DFT results

r2SCAN meta-GGA gives ZnAg2 (C2/m) a R at λ = 450 nm of 62 %, a R at λ = 550 nm of 83 %, a R at λ = 633 nm of 89 % and a R at λ = 650 nm of 89 %. r2SCAN + spin-orbit coupling predicts that Li2Ca2BiSb (P-6m2) has a valence-band spin splitting of 0.00 meV and a CB spin splitting of 0.00 meV. r2SCAN meta-GGA predicts that DyLiGe (P-62m) has a Drude plasma frequency of 0.81 eV, a Fermi velocity vF (rms) of 3.74 ×10⁵ m/s, a ρ0λ product of 323 ×10⁻¹⁶ Ω m², a min. plasma freq. of 0.55 eV, a maximum plasma frequency of 1.16 eV and a resistivity–mean free path product along the best axis of 183 ×10⁻¹⁶ Ω m². r2SCAN meta-GGA gives Au3Cs5F (I4/mcm) an average Bader charge of Cs of 0.73 e, an average Bader charge of Au of -0.93 e and an average Bader charge of F of -0.89 e. r2SCAN meta-GGA gives GaIrMg (P-6m2) a number of electrons in occupied 5d states per Ir atom of 8.3, an occupied Ir 5d band center relative to the Fermi level of -2.62 eV, a number of electrons in occupied 4s states per Ga atom of 1.3, an occupied Ga 4s band center relative to the Fermi level of -7.01 eV, a number of electrons in occupied 4p states per Ga atom of 2.5 and an occupied Ga 4p band center relative to the Fermi level of -3.87 eV. r2SCAN meta-GGA gives PtRhMoW (Pmmm) an unscreened plasma energy of the conduction electrons of 6.31 eV, a lowest unscreened intraband plasma energy over electric-field directions of 5.21 eV, a first (lowest) plasmon energy of 13.60 eV, a negative of the ratio of the real to the imaginary part of the permittivity at 633 nm of 0.02, an αs (opaque sample) of 34 % and a luminous transmittance of a 10 nm thick film of 11 %. r2SCAN + spin-orbit coupling predicts that Ca2NF (R-3m) has a valence-band spin splitting of 0.00 meV, a valence-band spin-splitting coefficient α of 0.00 eV Å, a CB spin splitting of 0.00 meV and a conduction-band spin-splitting coefficient α of 0.00 eV Å. r2SCAN meta-GGA gives Al8Ir4V3 (Pm-3m) a compression modulus of 178 GPa. r2SCAN meta-GGA predicts that CaNb2Rh3 (P4/mmm) has an optical absorption per unit volume of a small spherical particle in water between 400 and 700 nm of 11 μm²/μm³ and an optical absorption per unit volume of a small spherical particle in water between 700 and 1350 nm of 5.4 μm²/μm³. r2SCAN meta-GGA gives Cs2KGaH6 (Fm-3m) a minimum gallium–hydrogen bond distance d_min of 1.78 Å, a minimum potassium–hydrogen bond distance d_min of 2.64 Å and a minimum cesium–hydrogen bond distance d_min of 3.16 Å. r2SCAN meta-GGA gives the 99Ru Mössbauer effect in Ru4BiYb3O14 (R-3m) an average Mössbauer isomer shift (IS) referenced to ruthenium metal of -0.22 mm/s. r2SCAN meta-GGA gives GaNi3Y2Si4 (P-4m2) a number of electrons in occupied 4d states per Y atom of 2.3, an occupied Y 4d band center relative to the Fermi level of -3.09 eV, a number of electrons in occupied 3d states per Ni atom of 8.9, an occupied Ni 3d band center relative to the Fermi level of -2.54 eV, a number of electrons in occupied 4s states per Ga atom of 1.0 and an occupied Ga 4s band center relative to the Fermi level of -8.41 eV.